Simulation summary

## HfTiCr2Ge2 (space group P-62m)
r²SCAN results
compression modulus: 127 GPa